DFT results

We ran DFT-r2SCAN on a neutral Nb monovacancy (V(Nb)) in tetragonal LaNbO₄ (Nb-rich growth conditions) (remark: ends as O on Nb's site beside a vacancy of O) and found that its formation energy is 13.85 eV.
When an Al–C defect pair (Al(C)–Cᵢ) in cubic diamond (C) is calculated with DFT-HSE06, the M_tot (q = 0) is 1 μB and the M_tot (q = -2) is 1 μB.
We ran DFT-r2SCAN on a (0001)-oriented surface of rhombohedral Hf₅S₈ in R3̄m (terminated by half a plane of Hf, with 4 S beneath) and found that its outward displacement of the outermost Hf atoms relative to the slab centre is -0.53 angstrom.
We ran DFT-r2SCAN on a (100)-oriented surface of cubic Y₃Ni₆Ga₂ in Im3̄m (terminated by 4 Ni, with Y beneath) and found that its work function φ is 3.63 eV.
We ran DFT-HSE06 on F on O's site next to a vacancy of Ge in alpha-quartz GeO2 in P3121 (remark: F_O–v_Ge can rearrange into a lower defect) and found that its ε(0/−) − Ev is 3.01 eV and its Ec − ε(0/−) is 2.46 eV.
When a Si monovacancy (V(Si)) in hexagonal Al₄SiC₄ is calculated with r2SCAN with HSE06 band edges, the unpaired electron number in the q = +2 state is 0.00, the unpaired electron number in the q = +1 state is 1, the unpaired electron number in the q = 0 state is 0.00, the unpaired electron number in the q = -2 state is 0.00, the unpaired electron number in the q = -3 state is 1 and the unpaired electron number in the q = -4 state is 0.00.
When a (101̄)-oriented surface of triclinic C₈H₁₈Cu₃N₁₂O₆S₂ in P1̄ (N-terminated, with CuHO beneath) is calculated with r2SCAN+rVV10, the ESS − EV (filled surface states) is 0.13 eV and the direction-averaged surface stress (tensile positive) is -0.1 N/m.
We ran DFT-r2SCAN on the (110) surface of ScHfCoIr in F-43m (ending in ScHfCoIr over ScHfCoIr) and found that its surface energy σ is 2.03 J m-2.
When interstitial F in CaSnF6 in R-3 is calculated with DFT-HSE06, the ε(+/0) − Ev is 1.15 eV, the Ec − ε(+/0) is 7.00 eV, the ε(0/−) − Ev is 2.90 eV and the Ec − ε(0/−) is 5.25 eV.
We ran r2SCAN+rVV10 on the (100) surface of C8HN4O2Rb in P21/c (ending in half a plane of OH over half a plane of RbCN2, half a plane of CN, half a plane of C, half a plane of CO, half a plane of CN, half a plane of C, half a plane of C, half a plane of CN, half a plane of CO, half a plane of C, half a plane of CN, half a plane of RbCN2, half a plane of OH and OH) and found that its surface energy σ is 0.22 J m-2.
When a Cl-on-O substitution (Cl(O)) in orthorhombic MgBeO₂ in Pna2₁ (Wyckoff position 4a at (0.11, 0.15, 0.43), chemical potentials most favourable to the defect) is calculated with r2SCAN with HSE06 band edges, the defect formation energy at mid-gap is 0.34 eV.
When a small electron polaron in monoclinic Fr₂ZrW₃O₁₂ in C2 is calculated with DFT-r2SCAN, the polaron binding energy is 0.53 eV, the level depth from the CBM (E_CBM − E) is 1.30 eV, the lattice distortion energy is 0.77 eV and the hopping energy barrier E_hop is 0.08 eV.
When antisite Pd on the Ca sublattice (Pd(Ca)) in orthorhombic Ba₂CaPd₃O₆ in Fmmm is calculated with r2SCAN with HSE06 band edges, the unpaired electron number in the q = +1 state is 1, the unpaired electron number in the q = 0 state is 2, the unpaired electron number in the q = -1 state is 1 and the unpaired electron number in the q = -2 state is 0.00.
When a (111)-oriented surface of cubic Y₃GaN in Pm3̄m (N-terminated, with Y₃Ga beneath) is calculated with DFT-r2SCAN, the work function φ is 4.27 eV.
We ran DFT-HSE06 on a Mg–N defect pair (Mg(Ga)–N(As)) in GaAs (remark: shallow levels aren't counted) and found that its charge state stable across the entire band gap is -1 e.
We ran HSE06 on a learned potential's paths on Ba vacancy hopping in tetragonal Ba₃SiO₅ in I4/mcm (ion charge: 2, path: the easiest) and found that its Em is 1.14 eV.
When a Zn monovacancy (V(Zn)) in tetragonal ordered Mg₀.₅Zn₀.₅Te in P4̄m2 is calculated with r2SCAN+rVV10 with HSE06 band edges (remark: further charges may be stable), the spectral width of the emission at T = 300 K (e⁻ capture, initial q = -1) is 0.34 eV.
We ran DD-RSH-CAM on antisite As on the Se sublattice (As(Se)) in rhombohedral CdIn₄As₄Se in R3m and found that its ε(0/−) − Ev is 0.04 eV and its Ec − ε(0/−) is 0.49 eV.
We ran DFT-r2SCAN on a statistically disordered mixed crystal of (NbₓBi₁₋ₓ)₂O₅ (x = 0.625) in C2/c and found that its ΔH_mix is 1.5 meV atom⁻¹, its regular-solution interaction parameter is 0.022 eV per shared site, its calculated density is 6.65 g cm⁻³ and its V/V_Vegard − 1 is 0.0 %.
When a Hf monovacancy (V(Hf)) in CdI2-type HfS₂ is calculated with r2SCAN+rVV10 with HSE06 band edges, the ε(2+/0) − Ev is 0.24 eV, the Ec − ε(2+/0) is 1.62 eV, the ε(0/2−) − Ev is 1.10 eV, the Ec − ε(0/2−) is 0.76 eV, the ε(2−/4−) − Ev is 1.58 eV and the Ec − ε(2−/4−) is 0.27 eV.
We ran r2SCAN+rVV10 with HSE06 band edges on antisite Sb on the Ca sublattice (Sb(Ca)) in monoclinic Ca₂Sb₂S₅ in P2₁/c (Wyckoff position 4e at (0.11, 0.22, 0.31)) and found that its ZPL position for hole capture by a center of charge 0 is 1.58 eV, its reorganization energy for hole capture by the q = 0 defect is 0.54 eV, its average phonon energy ⟨ħω⟩ for hole trapping at a defect of charge 0 is 19 meV, its Huang–Rhys factor (lower bound) for hole capture in the 0 charge state is 29.0, its classical hole capture barrier (q = 0) is 0.50 eV and its free-to-bound emission peak (radiative hole capture, initial q = 0) is 1.04 eV.
When a Mn-on-Mg substitution (Mn(Mg)) in trigonal ordered MgTe₀.₅S₀.₅ in P3m1 (1b position, fractional coordinates 1/3, 2/3, 0.44) is calculated with r2SCAN+rVV10 with HSE06 band edges, the ε(+/0) − Ev is 0.20 eV and the Ec − ε(+/0) is 2.19 eV.
When O vacancy in SrCa4O5 in C2/m (site 2c at 0 0 0.5) is calculated with r2SCAN with HSE06 band edges (remark: further charges may be stable), the ε(2+/+) − Ev is 2.29 eV, the Ec − ε(2+/+) is 2.87 eV, the ε(+/0) − Ev is 3.93 eV and the Ec − ε(+/0) is 1.23 eV.
When a (011)-oriented surface of orthorhombic Ba₃Al₂As₄ in Pnma (Ba-terminated, with As beneath) is calculated with r2SCAN+rVV10, the outward displacement of the outermost Ba atoms relative to the slab centre is -0.15 angstrom.